Simulation summary

YSi2TaSe8 in I-4m2
functional: MS0
formation energy from the elements: -0.63 eV/atom